First-principles data

Sc6Au5Cd (Cmmm)
functional: r²SCAN
shear modulus: 36 GPa
Young's modulus: 98 GPa

ZrNiZn$_{4}$ (Pmma)
functional: r²SCAN
shear modulus: 49 GPa
Young's modulus: 130 GPa

Nb$_{5}$Ni$_{4}$P$_{4}$ (I4/m)
functional: r²SCAN
shear modulus: 119 GPa
Young's modulus: 303 GPa

FeB-type ThSi
functional: r²SCAN
shear modulus: 37 GPa
Young's modulus: 98 GPa